First-principles data

Crystal  Case  Method  Remark  Result
gas-phase reaction Al(iPr-amd)3 + H2O → Al(OH)(iPr-amd)2 + HiPr-amd  iPr-amd: N,N'-diisopropylacetamidinato  transition-state theory on ωB97M-V//PBE0-D3(BJ)  not checked against measurements; the barrier from the reactants' complex may be much higher  log10 of the pseudo-first-order rate coefficient (s⁻¹) at 300 °C under 100 Pa of the co-reactant -2.5; log10 of the pseudo-first-order rate coefficient (s⁻¹) at 400 °C under 100 Pa of the co-reactant -1.8
gas-phase reaction AlMeCl2 + HF → AlFCl2 + CH4  -  transition-state theory on CCSD(T)//PBE0-D3(BJ)  not checked against measurements; the reactants first form a complex; the barrier from the reactants' complex may be much higher  log10 of the pseudo-first-order rate coefficient (s⁻¹) at 200 °C under 100 Pa of the co-reactant 3.4; log10 of the pseudo-first-order rate coefficient (s⁻¹) at 300 °C under 100 Pa of the co-reactant 3.2; log10 of the pseudo-first-order rate coefficient (s⁻¹) at 400 °C under 100 Pa of the co-reactant 3.1
the gas-phase reaction Y(Me-amd)3 + H2O → Y(OH)(Me-amd)2 + HMe-amd  Me-amd: N,N'-dimethylacetamidinato  transition-state theory on ωB97M-V//PBE0-D3(BJ)  not checked against measurements; the saddle lies below the separated products; the reactants first form a complex; the barrier from the reactants' complex may be much higher  log10 of the pseudo-first-order rate coefficient (s⁻¹) at 400 °C under 100 Pa of the co-reactant 6.5